Computed values

crystal & case & theory & remark & energy of the final state relative to the neutral site alone and a free H atom [eV] \\
\hline
O vacancy in the near-interface region of SiO$_2$ on polar-face Al$_{0.25}$Ga$_{0.75}$N & 5.9 Å into the amorphous SiO2 from interface 1, the metal face, (0001), of Al0.25Ga0.75N against SiO2, total charge 0, reaction: among the atoms of Si-Si + a free H atom, a step that forms Si-H & HISS & one path at one site in one model; not checked against measurements & -3.36 \\
O vacancy near the interface of SiO$_2$ on the polar faces of 4H-SiC & 5.2 Å into the amorphous SiO2 from interface 1, the Si face, (0001), of 4H-SiC against SiO2, total charge 0, reaction: Si-Si + a free H atom → Si• + H-Si, or a bridge of H & r²SCAN & one path at one site in one model; not checked against measurements & -2.00 \\